Formula  System  Functional  Remark  Result
Si0.5Ge0.5(100) fully covered by OH–Si–Ge–H dimers, with the adsorbates on alternating sides of the row  etch step (*GeH)(*Si)2Si(OH) + HF(g) + H2O(g) → (*GeH)(*Si)2SiF + H2O(g) + H2O(g) (HF replacing OH, with H2O as the proton's relay), at the Si that starts bonded to O at 1.66, Si at 2.35, Si at 2.36 and Ge at 2.47 Å, whose 1.66 Å bond breaks, 1.22 nm² cell  HSE06-D3(BJ)//r2SCAN+rVV10  not checked against measurements; one random arrangement of the alloy  co-adsorption energy of both molecules before reaction (negative if bound) -1.27 eV; reaction energy (from the separated reactants to the separated products) -0.34 eV; reaction energy (from the separated reactants to the adsorbed products, before desorption) -1.14 eV; desorption energy of both gaseous products 0.80 eV
reaction Si3H8(a) + I(a) → SiH3SiH2SiH2(a) + HI(a) on Si-terminated (112) tetragonal MoSi2 precovered to 5.6 I per nm²  1.24 nm² cell  optB88-vdW//rev-vdW-DF2  the same calculation in rev-vdW-DF2 missed its lab check on clean surfaces' barriers; the barrier may be far too high, as the path may not begin at the reactant's lowest pose; the surface itself rearranges; the layer rearranges into a higher form than its reference, and a lower one may exist; the search may have missed a lower arrangement of the layer  energy of the transition state less that on the clean surface, both relative to the gas 1.35 eV
interstitial Sb in amorphous SiBCN containing 8% H  charge 0, mean over cells  r2SCAN+rVV10 on r2SCAN geometries  not checked against measurements; the glass is a bond-switching model; charge or spin leaves the guest in some cells; the guest binds to a flaw of the glass in some cells; may be too low, as a lower state was found  barrier to migrate 10 Å from its lowest site 2.56 eV
rutile GeO2  point defect Pd(i), in the growth that favours it most, with chemical potentials relative to the elements of 0 eV for Pd  r2SCAN with HSE06 band edges  a lower state may be missing; not checked against measurements  formation energy with Fermi level at valence band top (charge +2) 2.04 eV; formation energy with Fermi level at valence band top (charge +1) 4.59 eV; formation energy with Fermi level at valence band top (charge 0) 7.57 eV; formation energy with Fermi level in mid gap 5.80 eV
Cd-doped InAlP2 (P-4m2, 3.12% of In sites substituted, 3.4×10²⁰ cm⁻³)  ordered alloy, periodic array of neutral dopants, at the undoped r2SCAN lattice, no spin-orbit coupling  DFT-r2SCAN  the same calculation in HSE06 missed its lab check; the mass is rough, as the band is strongly mixed  optical effective mass of the holes 0.620 m_e; unscreened plasma energy 0.870 eV
ScF3(100), fivefold site  reaction Sc(acnac)* + F* + Hacnac(g) → Sc(acnac)2* + HF(g) (acnac = 4-iminopent-2-en-2-olate) at a top Sc atom (originally bonded to 5 F), 1.62 nm² cell  ωB97M-V//r2SCAN+rVV10  not checked against measurements; a state may be metastable; includes a rearrangement of the surface  reaction energy of the ligand's uptake 0.66 eV
interstitial hydrogen in amorphous indium tin zinc oxide (In:Sn:Zn = 1:1:1)  mean over sites  HISS  a learned potential made the glass; not checked against measurements; in r2SCAN it would probably ionise first at some sites; a larger cell would probably lower r2SCAN's barrier at some sites  lowest single-hop barrier (charge -1, H moves among the metals) 1.14 eV
clean GaAs(110)  band of the Ga-Cl stretch of Cl bonded to Ga (one mode per cell) at the reacting site after the step MoO2Cl2 → MoO2Cl* + Cl*, 1.4 nm² cell  rev-vdW-DF2  the product may have lower forms  mean length of the stretching bonds 2.208 Å